DFT results

diamond cubic Si in Fd-3m, no. 227, interstitial Cr atom neighboring a Ge substitutional, charge +1, spin 5/2, about C2v symmetry, nucleus: Si with 4 Si at 2.33 to 2.35 Å, 4.8 Å from the atom with the most spin, mean of 2 alike / DD-PBE0 on HSE06 geometries / net spin on the atom (in its Voronoi cell) 0.014 electrons